Calculated properties

Task: estimate the PBE result for Cs2LaReO6 (Fm-3m, No. 225).
Answer: formation energy per atom -2.16 eV per atom

Task: estimate the r2SCAN result for MgMn2Ru (F-43m, No. 216).
Answer: formation energy per atom -0.04 eV per atom

Q: What does r2SCAN give for KMgAlF6 (P4/nmm, No. 129)?
A: The formation energy per atom is -3.64 eV per atom.

Q: What does r2SCAN give for K2SnS3 (Pnma, No. 62)?
A: The formation energy per atom is -1.07 eV per atom.

Q: What does HSE06 give for GaO (P63/mmc)?
A: The formation energy per atom is -1.51 eV per atom.

Q: What does PBE give for URuB4 (Cmmm, No. 65)?
A: The formation energy per atom is -0.54 eV per atom.

Task: estimate the PBE result for ScBeAl (Cmcm, No. 63).
Answer: formation energy per atom -0.27 eV per atom

Task: estimate the r2SCAN result for NbMo2CoB3 (Cmcm, No. 63).
Answer: formation energy per atom -0.56 eV per atom

Task: estimate the r²SCAN+U+rVV10 result for FeInCl3 (C2/c, No. 15).
Answer: formation energy per atom -1.09 eV per atom

Q: What does r2SCAN give for Li9Fe2Pd9 (P4mm, No. 99)?
A: The formation energy per atom is -0.34 eV per atom.

Q: What does r2SCAN give for Li2Mn2Hg13O3 (P2/m)?
A: The formation energy per atom is -0.65 eV per atom.

Task: estimate the r²SCAN+U result for ordered RaW0.5Mo0.5O3 (I4/mmm, No. 139).
Answer: formation energy per atom -2.60 eV per atom